Simulation summary

When the neutral Ta vacancy (VTa) in Mo2 Si6 Ta1 in C222, #21 (36-atom cell) is calculated with sX-LDA, the density of states within about 0.4 eV of the Fermi level is 0.271 states/eV per atom. We ran SG4 on D0c Pt₃Al and found that its density of states within about 0.4 eV of the Fermi level is 0.523 states/eV per atom. We ran HSE06 hybrid DFT on Ni substituting for Pt (next to 4 Mo and 8 Pt) in MoPt3 in Pmmm (4.17% Ni) (remark: doubtful: the cell isn't fully relaxed) and found that its density of states within about 0.4 eV of the Fermi level is 0.554 states/eV per atom. When a Zn-for-Ni substitution (ZnNi) in epsilon-nickel nitride (1 in 18) is calculated with HSE06 hybrid DFT, the density of states within about 0.4 eV of the Fermi level is 0.313 states/eV per atom. When Sb10 Se3 in R3̄m, #166 is calculated with r²SCAN+rVV10, the density of states within about 0.4 eV of the Fermi level is 0.145 states/eV per atom. When a Co-for-Mo substitution (CoMo) in A15 Mo₃Ge in Pm3̄n, #223 (1 in 24) is calculated with GGA-PBEsol, the density of states within about 0.4 eV of the Fermi level is 0.578 states/eV per atom, the spin polarisation near the Fermi level is -0.72 % and the largest spin moment on one atom is 0.584 μB. When a Ru-for-Ni substitution (RuNi) in La1 Ni1 O3 in R3̄c, #167 (25% Ru) is calculated with GGA-PBEsol, the density of states within about 0.4 eV of the Fermi level is 0.389 states/eV per atom, the spin polarisation near the Fermi level is -21.66 %, the net spin moment of the cell is 5.655 μB and the largest spin moment on one atom is 1.427 μB. We ran DFT-LDA on NiCuAl3 in P3m1 and found that its density of states within about 0.4 eV of the Fermi level is 0.203 states/eV per atom.